Simulation summary

Sc substituting for Cu at the Σ5 (310)[001] symmetric tilt grain boundary in fcc Cu, one Sc atom per 0.20 nm² of boundary, pulled along its normal at 0 K with the lateral lattice held, 40-site bicrystal 3.6 Å across at its narrowest with boundaries 12 Å apart, strain counted from the clean bicrystal's length, tension positive | RPBE | σ_n at ε = 18% 14.0 GPa | σ_n at ε = 21% 14.7 GPa | σ_n at ε = 22.5% 14.9 GPa
rhombohedral GeTe (germanium telluride) in R3m, rhombohedral, polar rhombohedral structure, shear on the (0001) plane along [1̄21̄0], other stress components relaxed | r2SCAN | linear-elastic shear modulus 18.2 GPa
amorphous-phase Ga₂O₃, Ga atom (neighbours O at 1.85, 1.92, 1.92, 1.97 and 2.22 Å; nearest metal Ga at 2.95 Å; 3.56 Å from the defect) at an O vacancy (charge +2; the missing O was bonded to 3 Ga; nearest metals Ga at 1.6 Å, Ga at 2.1 Å, Ga at 2.2 Å, Ga at 3.1 Å and Ga at 3.3 Å) | HSE06 on r2SCAN geometries (remark: such values missed their lab check; a learned potential made the glass; includes a lasting rearrangement of the glass) | ⁷¹Ga quadrupole coupling C_Q (eQV_zz/h) 27.6 MHz | asymmetry η_Q of the quadrupole coupling tensor 0.10
hexagonal boron nitride, point defect Mg_B, net magnetization 2 μB (q = +1), 1 μB (q = 0) | HISS (remark: it has rearranged away from the named sites; such barriers missed their lab check, and real ones can be far lower) | classical h⁺ capture barrier (CCD curve crossing, q_initial = 0) 0.19 eV | Marcus-theory energy barrier to hole capture, initial charge 0 0.12 eV
wurtzite AlN in P63mc, Hf on Al's site next to interstitial N, charge +1, spin 1/2, about C1 symmetry, nucleus: Hf with 6 N at 2.02 to 2.68 Å, part of the defect, 2.05 Å from the atom with the most spin | r2SCAN on HSE06 geometries (remark: the isotropic part lacks core polarization) | isotropic hyperfine coupling constant of ¹⁷⁷Hf -16.9 MHz | ¹⁷⁷Hf dipolar HFC A_dip (A∥ = A_iso + 2A_dip) 1.74 MHz
cubic BAs (boron arsenide) in F4̄3m, cubic, (111) face, relaxed 1×1 slab, t = 19.3 Å, layer spacing d = 2.07 Å at the cut, as-cleaved B/As surfaces, uppermost As on the As surface | r2SCAN (remark: may depend on the slab's thickness) | outward displacement from the ideal bulk position -0.07 angstrom | in-plane shift Δr_∥ from the bulk lattice site 0.00 angstrom | q_Bader -0.18 e | shortest arsenic-boron distance 2.044 angstrom | atomic magnetic moment 0.02 μ_B
surface reaction CCO_ads → C2_ads + O_ads on Rh(111) with 3.0 × 10¹⁴ cm⁻² of preadsorbed CHC, periodic surface cell of 1.01 square nanometres | RPBE//rev-vdW-DF2 | forward barrier E_a,fwd, referenced to the adsorbed reactant 3.07 eV | reverse activation barrier from the separately adsorbed products 1.49 eV | change in transition-state energy from the clean surface, with both energies relative to the gas 0.21 eV
amorphous In-Ga-Zn oxide (In:Ga:Zn = 2:1:3), metal with a share of the trapped electrons at interstitial H (charge -1; with two electrons trapped on metals) | LAK on r2SCAN geometries (remark: such values missed their lab check; a learned potential made the glass; some sites may ionize in a larger cell; most sites include a lasting rearrangement of the glass; most sites are probably less stable than at charge +1) | site-averaged magnitude of the ⁷¹Ga NMR quadrupolar coupling C_Q (5 such Ga sites) 24.2 MHz | ⁷¹Ga QCC magnitude (C_Q), min. of 5 sites where the metal is Ga 16.1 MHz | maximum absolute ⁷¹Ga quadrupolar coupling constant C_Q among 5 sites where that atom is Ga 34.0 MHz | 1σ spread in the absolute ⁷¹Ga quadrupole coupling constant C_Q across 5 sites where the atom is Ga 7.8 MHz
β-Si3N4(0001) with 6.0 NH2 and 6.0 NH per nm², Cl atom (bonded to Ta; accepting an H bond from N; one of 4 alike) of intact adsorbed TaCl5, coverage 0.67 per nm² | r2SCAN ΔSCF on r2SCAN+rVV10 geometries (remark: not checked against measurements; a bond of the surface opens) | Cl 2p3/2 CLS relative to gas-phase TaCl₅ (Cl bonded to Ta, averaged over 5 atoms) -3.96 eV | initial-state contribution to the Cl 2p3/2 core-level shift relative to Cl bonded to Ta in gaseous TaCl₅, a mean over 5 such atoms -2.98 eV | core-hole screening (final-state) term of the Cl 2p3/2 shift relative to Cl bonded to Ta in gaseous TaCl₅, a 5-atom average -0.98 eV
wurtzite gallium nitride, point defect Rh_Ga, charge 0, spin 1, about C3v symmetry, nucleus: Ga with 4 N at 1.94 to 1.96 Å, 3.22 Å from the atom with the most spin, mean of 3 alike | DD-PBE0 on HSE06 geometries (remark: the isotropic part lacks core polarization) | isotropic hf interaction constant a of ⁶⁹Ga 18.3 MHz | b(⁶⁹Ga) (axial hf term, A∥ = a + 2b) 1.36 MHz
cubic Si (silicon) in Fd3̄m, cubic, W interstitial at the 90° Shockley partial dislocation, Burgers vector 1/6⟨112⟩, line along ⟨110⟩, glide plane (111), core structure: glide set, with the single-period reconstruction, one defect per 15.4 Å of line | r2SCAN | shortest bond length of W at the dislocation core in the 0 charge state 2.35 angstrom | net atomic charge of W at the dislocation core from Löwdin population analysis, charge state 0 0.09 e | core-centre distance of the minimum-energy site, charge 0 1.0 angstrom | excess Voronoi cell volume in the defect-free core at its preferred segregation site (charge state 0) 2.1 %
a-In-Ga-O (cation ratio In:Ga = 1:5), O atom (bonded to 3 Ga; 3.79 Å from the defect) at interstitial H (charge +1; as a hydroxyl; nearest metals Ga at 2.4 Å, Ga at 2.5 Å, Ga at 2.7 Å, Ga at 2.7 Å and In at 3.5 Å) | r2SCAN (remark: such values missed their lab check; a learned potential made the glass; includes a lasting rearrangement of the glass) | C_Q(¹⁷O) 5.66 MHz | asymmetry η_Q of the quadrupole coupling tensor 0.85
arsenic vacancy near the HfO₂/GaAs(110) interface, depth 5.0 Å into GaAs from interface 1 (top GaAs(110)/HfO₂ interface), bonded to 4 Ga | HISS (remark: one site in one model; the same calculation in HSE06 missed its lab check) | trap energy E_T − E_V for the +3/+1 transition, with respect to the GaAs valence band 0.13 eV | trap energy E_T − E_V for the +1/-1 transition, with respect to the GaAs valence band 1.05 eV
β-ZrF4(100) with one added ZrF4 unit, ligand transfer F* + HI → I* + HF, which hands I to the added Zr atom (originally bonded to 6 F), 1.54 nm² cell | ωB97M-V//r2SCAN+rVV10 (remark: not checked against measurements) | adsorption energy before reaction (negative if bound) -0.30 eV | ΔE_rxn (separated reactants → separated products) 0.45 eV | final-state energy before desorption, relative to the separated reactants -0.09 eV | desorption energy (E_des) of the gas-phase product 0.54 eV
bare Ir(111), O atom (in CO; bonded to C) of the adsorbed product of the step CCTBA → CO* + C11H10Co2O5* (CCTBA dissociates at its Co-C bond), coverage 0.98 per nm² | RPBE ΔSCF on r2SCAN+rVV10 geometries (remark: its lab check passed, but had no case like this; the product may have lower forms) | O 1s BE (vs. E_F, one-point calibration to experiment) 530.06 eV
(101) surface of α-cristobalite SiO₂ with 4.9 Q³ silanols/nm², gain peak (mostly the O-H stretch of OH bonded to Si) in the infrared difference spectrum (after less before, reacting groups only, field normal to the surface, 20 cm-1 line width) of the step O-HfBr3* + NH3 → O-HfBr2(NH2)* + HBr (earlier: HfBr4 binds at O-H and loses Br as HBr), slab model with a cell area of 1.6 nm² | r2SCAN+rVV10 (remark: not checked against measurements; the product may have lower forms) | ΔI_IR gained per cell (equal-height single line) 7.3 km/mol
reaction PtF6* + H* → PtF5* + HF* on Si-terminated PtSi(011) (axes b < a < c) precovered with 2.5 H per nm², periodic surface cell of 1.58 square nanometres | optB88-vdW//rev-vdW-DF2 (remark: the same calculation in rev-vdW-DF2 missed its lab check on clean surfaces' barriers; it may split as it lands; a lower path, on which other bonds change too, may exist; the path may rise further; only an estimate, as no saddle converged; further bonds break past the saddle) | E_a relative to separately adsorbed reactants 1.12 eV
HfZrO4 in Pc, F on O's site next to Sc on Hf's site, polar orthorhombic phase, Hf and Zr in alternate (001) planes, charge +1, spin 1/2, on the O site with 2 Hf and 1 Zr at a mean 2.11 Å, about C1 symmetry | HSE06 (remark: a lower, rearranged state exists) | net spin magnetization summed over all F sites 0.00 electrons | net spin magnetization summed over all Hf sites -0.01 electrons | net spin magnetization summed over all O sites 1.04 electrons | net spin magnetization summed over all Sc sites -0.01 electrons | net spin magnetization summed over all Zr sites -0.03 electrons
amorphous In-Ga-Zn oxide (In:Ga:Zn = 3:2:1), In atom (bonded to 5 O; to 6 O without the defect; 2.30 Å from the defect) at an O vacancy holding one H (charge -1; as H on metal; the missing O was bonded to 2 In and 1 Ga; nearest metals Ga at 1.9 Å, In at 2.3 Å, In at 2.3 Å, In at 3.3 Å and In at 3.5 Å) | HSE06 on r2SCAN geometries (remark: such values missed their lab check, which had only other elements; a learned potential made the glass; it may ionize in a larger cell; metals trap two of the electrons, and in HSE06 such forms are almost never as stable as charge +1) | ¹¹⁵In NMR quadrupolar coupling parameter C_Q 304 MHz
BiSbTe3 in P2/m, interstitial P, an ordered alloy, with the pure elements as reservoirs | r2SCAN+rVV10 with HSE06 band edges (remark: an unsure finite-size correction; a lower state may be missing; not checked against measurements) | formation energy for E_F in the middle of the band gap 1.95 eV | thermodynamically stable charge state at E_F = E_VBM + E_g/2 -1 e
Zr substituting for Hf at the (011) twin boundary in monoclinic HfO2, charge 0, one solute atom per 1.13 nm² | DD-PBE0 (remark: not checked against measurements; the cut leaves faces that lie above the crystal's plain ones) | Rice-Wang change in work of separation per solute atom, solute at its most stable site on either fracture surface (negative if embrittling) -0.11 eV
alpha-alumina, C_O–Y_Al, charge +3, spin 1/2, about C1 symmetry, nucleus: O with 1 C at 1.41 Å, 2 Al at 1.91 to 2.11 Å and 1 Y at 2.39 Å, 1.41 Å from the atom with the most spin | HSE06 | p-projected spin magnetization within the atom's PAW sphere 0.045 electrons
a-In-Zn-O (cation ratio In:Zn = 1:3), O atom (bonded to 1 In and 3 Zn at 2.00 to 2.06 Å), defect-free, melt-quenched sample 7 | r2SCAN (remark: such values missed their lab check; a learned potential made the glass) | C_Q(¹⁷O) 2.59 MHz | asymmetry η_Q of the quadrupole coupling tensor 0.54
V_O near the a-HfO₂/1L-WS₂ interface, 6.1 Å from interface 2 on the amorphous HfO₂ side, site bound to 3 Hf, Fermi energy at the valence band edge of the WS₂ monolayer, chemical potential from molecular O₂ | HISS (remark: one site in one model; a nearby site is lower; a lower state of another sort isn't counted; not converged with the cell's size; a lower structure may be missing; not checked against measurements) | E_f (q = +2) 0.34 eV
the aqueous cleavage of the In-O bond of In(OH)2(H2O)-OIn(OH)2(H2O) (a cluster model of In2O3) by HO2⁻ (keeping its O-O bond), 3 further explicit waters, etchant at 1 mol/L, a path on which the metal first binds the new group | r2SCAN-D4/SMD//B3LYP-D4 (remark: this method missed its lab check; includes the metal's uptake of water; the metal may hold too few waters; forms with a further bridge, which can be much lower, were left out) | G(reactant complex) − G(separated reactants) at 25 °C -91.1 kJ/mol | free energy of the In–O bond-forming transition state TS1 relative to the isolated reactants at 25 °C -71.5 kJ/mol | ΔG of the first intermediate (bond unbroken, new non-aqua ligand on the metal) vs. separated reactants at 25 °C -80.9 kJ/mol | G(TS3, In-O breaking) − ΣG(isolated reactants) at 25 °C -58.2 kJ/mol | free energy of the product complex with respect to the isolated reactants at 25 °C -61.8 kJ/mol
a-In-Zn-O (cation ratio In:Zn = 5:1), In atom (bonded to 5 O; 3.22 Å from the defect) at an O vacancy holding one H (charge +1; as H on metal; the missing O was bonded to 2 In and 1 Zn; nearest metals Zn at 1.9 Å, In at 2.2 Å, In at 2.5 Å, Zn at 3.2 Å and In at 3.2 Å) | r2SCAN (remark: not checked against measurements; a learned potential made the glass; without the cell's charged background, about 0.2 eV higher per unit of positive charge; with the core hole its sign may differ) | initial-state contribution to the In 1s binding energy shift from the average over In atoms in the defect-free film 0.42 eV | In 1s binding energy shift in the initial-state approximation, relative to the same atom without the defect 0.01 eV
a-In-Zn-O (cation ratio In:Zn = 1:2), In atom (bonded to 6 O; 3.71 Å from the defect) at an O vacancy with two H 4.1 and 4.2 Å away (charge 0; as two H on metals; the missing O was bonded to 4 In; the metals nearest to the vacant site are In at 2.3 Å, In at 2.6 Å, In at 2.6 Å, In at 2.8 Å and Zn at 3.0 Å) | HSE06 on r2SCAN geometries (remark: such values missed their lab check, which had only other elements; a learned potential made the glass) | ¹¹⁵In NMR quadrupolar coupling parameter C_Q 103 MHz
cubic CoSi₂ (cobalt disilicide) in Fm3̄m, cubic, decohesion at a (111) layer of interstitial boron atoms, fluorite-type structure, 2.05 B per nm² (1 per 4 primitive surface cells), charge-neutral cell, cleaved between atomic planes 1.53 Å apart, Si-terminated on both sides | r2SCAN+rVV10 on r2SCAN geometries (remark: not checked against measurements) | W_sep(with B) − W_sep(pure) per B atom for rigid cleavage -0.87 eV | ideal cleavage strength (rigid separation, estimated at the opening where the r2SCAN stress peaks) 28.4 GPa | relative change in peak traction compared with the pure crystal, estimated at the r2SCAN peak opening -10.7 %
reaction Ni(dmap)2* → Ni(dmap)* + dmap* on Ni/Si-terminated NiSi(111) precovered with 13.0 Si per nm², 1.54 nm² cell, dmap: 1-dimethylamino-2-propoxide | r2SCAN+rVV10//rev-vdW-DF2 (remark: the same calculation in rev-vdW-DF2 missed its lab check on clean surfaces' barriers; the surface itself rearranges; the search may have missed a lower arrangement of the layer) | reverse activation barrier from the separately adsorbed products 3.93 eV
reaction Cu(P(CH3)3)(acac)* + H* → Cu(P(CH3)3)* + Hacac* on Al-terminated θ-CuAl2(001) precovered with 16.4 H per nm², 1.83 nm² cell, Hacac: acetylacetone (enol), acac: acetylacetonate | rev-vdW-DF2 (remark: this method missed its lab check on clean surfaces' barriers; the barrier may be far too high, as the path may not begin at the reactant's lowest pose; the surface itself rearranges; the layer rearranges into a higher form than its reference, and a lower one may exist; may include a further rebuilding of the surface; the clean surface was searched harder than the layer; only an estimate, as no saddle converged; the clean surface's cell may differ in width; the clean surface's value is doubtful) | change in transition-state energy from the clean surface, with both energies relative to the gas 1.95 eV
polar o-Hf₀.₅Zr₀.₅O₂ with 12.5% of the cations replaced by Ga and 3.12% of the O sites left vacant as compensation, (001) epitaxial film, 0% biaxial strain, alloy modeled by one Hf₁₄Zr₁₄Ga₄O₆₂ SQS, polarization reversal of 32 formula units along the lowest path found without constraints | r2SCAN (remark: not checked against measurements) | barrier height for polarization switching 72.7 meV per formula unit
MoSi₂ deposited by thermal ALD (MoO₂Cl₂ pulse, then SiH₄ pulse, then H₂ pulse) on Mo/Si-terminated tetragonal MoSi₂(110), doses: 10 Pa for 2 s then 100 Pa for 10 s then 100 Pa for 10 s, with 5 s purges | a mean-field microkinetic model on rev-vdW-DF2 (worse than guessing on published processes) (remark: this model missed its lab check; self-limited growth, with solid SiO2 favoured; the amount may depend on the film's assumed reach) | net areal density of Mo atoms added per cycle at 400 °C 7.7 atoms/nm² | net areal density of Si atoms added per cycle at 400 °C 16 atoms/nm²